Computed values

a-InZnO (In:Zn = 1:5), O atom (bonded to 1 In and 4 Zn; to 4 Zn without the defect; 3.75 Å from the defect) at an O vacancy holding two H (charge +2; as one H on metal and a hydroxyl; the missing O was bonded to 2 In and 2 Zn; nearest metals Zn at 1.8 Å, In at 2.4 Å, In at 2.4 Å, Zn at 2.8 Å and Zn at 3.6 Å); HSE06 on r²SCAN geometries (remark: such values missed their lab check; a learned potential made the glass); electric quadrupole coupling constant C_Q of the O-17 nucleus 2.83 MHz
single quintuple layer of In2SSe2 in the α-In2Se3 type with Se-In-S-In-Se atomic sheets from the bottom, in a form that is polar, but stacked as AbBaC, on its own relaxed lattice; LDA (remark: not checked against measurements); energy relative to the polar phase 11.56 meV per 5-atom cell
monoclinic HfO2, calcium on the hafnium site adjacent to a hydrogen interstitial defect (Ca_Hf–H_i), charge 0, spin 1/2, about C1 symmetry, nucleus: O with 3 Hf at 2.10 to 2.15 Å and 1 O at 2.31 Å, 2.31 Å from the atom with the most spin; HSE06 (remark: this charge is never the stable one); ¹⁷O A-tensor eigenvalue of smallest magnitude 0.00 MHz; principal component of A(¹⁷O) with the second-largest magnitude 0.97 MHz; ¹⁷O principal hyperfine coupling constant (largest in magnitude) -160 MHz; core contribution to the ¹⁷O Fermi contact term 45.6 MHz
a-InGaO (In:Ga = 2:1), In atom (bonded to 6 O; 2.75 Å from the defect) at interstitial H (charge +1; as a hydroxyl; nearest metals In at 2.3 Å, In at 2.6 Å, In at 2.7 Å, In at 2.7 Å and Ga at 3.0 Å); LAK on r²SCAN geometries (remark: such values missed their lab check, which had only other elements; a learned potential made the glass); ¹¹⁵In NMR quadrupolar coupling parameter C_Q 187 MHz
w-AlN, titanium on the aluminum site adjacent to a hydrogen interstitial defect (Ti_Al–H_i), spin magnetic moments of 0 and 1 μB in charge states +2 and +1, respectively, metastable in charge state +1; HISS (remark: one charge is never the lowest (negative U); the pair isn't bound at some charges; this method missed its lab check); (2+/+) thermodynamic transition level above the valence band edge 3.17 eV; (2+/+) thermodynamic transition level below the conduction band edge 3.44 eV
3C-SiC, boron on the silicon site adjacent to a carbon antisite on the silicon site (BSi–CSi), 3C polytype, charge +1, Cs symmetry, local vibrational mode: the 2nd highest of 6, mostly of atoms other than the defect's C and B, in a phonon gap; r2SCAN (remark: its lab check passed, but had no case like this; the structure may be metastable in r2SCAN); ν_harm 708 cm-1; harmonic frequency with ¹³C substituted for ¹²C at the defect C atom 707 cm-1
polar o-phase (Pca21) ZrO2 (100) film with 6 layers of metal ions and vacuum on both sides, polar axis along c, 2 HF adsorbed on each surface per 26 Å² cell; r²SCAN on r²SCAN+rVV10 geometries (remark: not checked against measurements; the bare film is only metastable); [E(slab + n HF) − E(bare slab) − n E(HF)]/n -1.939 eV
amorphous In-Ga-Zn oxide (In:Ga:Zn = 5:1:6), 30 In atoms, defect-free, quenched sample 5; r2SCAN (remark: such values missed their lab check, which had only other elements; a learned potential made the glass); mean abs(C_Q) of In-115 over all sites 195 MHz; ⟨abs(C_Q)⟩ of ¹¹⁵In over the 19 sites with 5 In–O bonds each 204 MHz; ⟨abs(C_Q)⟩ of ¹¹⁵In over the 10 sites with 6 In–O bonds each 179 MHz
beta-Ga2O3 (space group C2/m), beryllium on the gallium site adjacent to zirconium on the gallium site (BeGa–ZrGa), charge 0, at a 4-fold site of Ga and a 6-fold site of Ga, C1 symmetry, atom: the defect's Be, with 4 O as neighbours; r2SCAN; highest local vibrational mode (LVM) frequency with only this atom allowed to move 688 cm-1; Einstein-oscillator wavenumber ν̃_E for one atom vibrating along its second-stiffest axis in an otherwise rigid lattice 572 cm-1; lowest vibrational wavenumber from the single-atom partial Hessian (all other atoms frozen) 505 cm-1
wurtzite GaN, osmium on the gallium site (OsGa), ground-state configuration in each charge state; HSEsol (remark: not checked against measurements); lowest of the three principal elastic dipole components, charge +2, Fermi level pinned to the VBM (positive = lattice dilation) 0.4 eV; P_2 (principal elastic dipole components ordered P_1 ≤ P_2 ≤ P_3, positive = expansive), q = +2, E_F = E_VBM 8.9 eV; largest elastic dipole eigenvalue at charge +2, Fermi energy at the valence-band maximum (positive if the lattice expands) 9.7 eV
normal C-O bond close to the 4H-SiC(1-100)/SiO2 interface, 0.4 Å into the amorphous SiO2 from interface 1, total charge 0, reaction: C-O + H2O → C-OH + H-O; r²SCAN+rVV10 (remark: one path at one site in one model; may include a change elsewhere in the stack; the products have a lower arrangement; not checked against measurements); FS energy referenced to the separated reactants, neutral site and gas-phase H2O 0.67 eV
IrSi (space group Pnma), Cl trapped at a vacancy of Si, Cl next to 6 Ir and 2 Si, including the vacancy's formation, Cl taken from Cl2 gas, removed Si referred to the pure element; r2SCAN (remark: not checked against measurements); energy of solution ΔE_sol (ZPE not included) 3.74 eV; zero-point-corrected energy of solution ΔE_sol 3.76 eV